First-principles data

LAK + Boltzmann transport gives single Cl atom adsorbed on the bcc Mo(211) surface in each periodic cell (146 Å² surface cell) (remark: the same calculation in r2SCAN missed its lab check) a fraction of drift momentum lost in surface scattering, 1 - p (0 if specular) of 0.455, a one surface's contribution to (ρ − ρ0)d in a thick film, averaged over all current directions of 5.40 μΩ cm nm, a Δρ·d per surface, thick-film limit, I ∥ [1-1-1] of 4.73 μΩ cm nm, a Δρ·d per surface, thick-film limit, I ∥ [01-1] of 6.07 μΩ cm nm, a defect cross-section for diffuse scattering of 13.3 Å² and a rise in ρd above the clean-surface value, normalised to one defect per nm² of 1.58 μΩ cm nm.
PBEsol + Boltzmann transport gives bare, step-free CsCl-type ScAl(100) surface with Al as the terminating layer (primitive surface cell) (remark: the same calculation in r2SCAN missed its lab check on pure metals) a fraction of drift momentum lost in surface scattering, 1 - p (0 if specular) of 0.030, a (ρ − ρ_bulk)·d per surface of a thick film of 1.05 μΩ cm nm, a complement of the specularity parameter, 1 - p, before structural relaxation (0 for specular scattering) of 0.120 and a thickness-normalized surface resistivity contribution, Δρ·t per surface, thick film, hypothetical perfectly diffuse surface of 35.50 μΩ cm nm.
r2SCAN + Boltzmann transport gives C54 TiSi2(001) with one adsorbed H atom per cell (157 Å² surface cell, with a the shortest axis and c the longest) (remark: this method missed its lab check on pure metals; the bare face reconstructs in this cell) a fraction of drift momentum lost in surface scattering, 1 - p (0 if specular) of 0.385, a one surface's contribution to (ρ − ρ0)d in a thick film, averaged over all current directions of 6.32 μΩ cm nm, a Δρ·d per surface, thick-film limit, I ∥ [100] of 5.38 μΩ cm nm, a Δρ·d per surface, thick-film limit, I ∥ [010] of 7.28 μΩ cm nm, a defect cross-section for diffuse scattering of 19.2 Å² and a rise in ρd above the clean-surface value, normalised to one defect per nm² of 3.15 μΩ cm nm.
LAK + Boltzmann transport gives the (100) surface of CsCl-type NiAl with one Ru atom per periodic cell adsorbed on its terminating Al plane (131 Å² surface cell) (remark: the same calculation in r2SCAN missed its lab check on pure metals) a fraction of drift momentum lost in surface scattering, 1 - p (0 if specular) of 0.289, a (ρ − ρ_bulk)·d per surface of a thick film of 3.26 μΩ cm nm, a defect cross-section for diffuse scattering of 35.1 Å² and a rise in ρd above the clean-surface value, normalised to one defect per nm² of 3.96 μΩ cm nm.
r2SCAN + Boltzmann transport predicts that fcc Ir(111) roughened by 0.25 monolayer of its own atoms on random lattice sites (mean of 2 samples, 102 Å² surface cell) (remark: this method missed its lab check) has a fraction of drift momentum lost in surface scattering, 1 - p (0 if specular) of 0.832 and a (ρ − ρ_bulk)·d per surface of a thick film of 4.88 μΩ cm nm.
LAK + Boltzmann transport gives D019 Al3Y(0001) with 8.0 O atoms per nm², deposited at random and annealed (mean of 2 samples, 137 Å² surface cell) (remark: the same calculation in r2SCAN missed its lab check on pure metals) a fraction of drift momentum lost in surface scattering, 1 - p (0 if specular) of 0.696 and a (ρ − ρ_bulk)·d per surface of a thick film of 39.90 μΩ cm nm.
PBEsol + Boltzmann transport predicts that fcc Cu(111) surface with one Cl adatom per surface cell (89 Å² surface cell) (remark: the same calculation in r2SCAN missed its lab check) has a fraction of drift momentum lost in surface scattering, 1 - p (0 if specular) of 0.333, a (ρ − ρ_bulk)·d per surface of a thick film of 3.85 μΩ cm nm, a defect cross-section for diffuse scattering of 11.8 Å² and a rise in ρd above the clean-surface value, normalised to one defect per nm² of 1.36 μΩ cm nm.
PBEsol + Boltzmann transport predicts that step-free, uncovered IrAl(110) surface (CsCl prototype) (101 Å² surface cell) (remark: the same calculation in r2SCAN missed its lab check on pure metals) has a fraction of drift momentum lost in surface scattering, 1 - p (0 if specular) of 0.233, a one surface's contribution to (ρ − ρ0)d in a thick film, averaged over all current directions of 9.51 μΩ cm nm, a Δρ·d per surface, thick-film limit, I ∥ [001] of 1.03 μΩ cm nm, a Δρ·d per surface, thick-film limit, I ∥ [1-10] of 17.75 μΩ cm nm, a complement of the specularity parameter, 1 - p, before structural relaxation (0 for specular scattering) of 0.246 and a thickness-normalized surface resistivity contribution, Δρ·t per surface, thick film, hypothetical perfectly diffuse surface of 40.83 μΩ cm nm.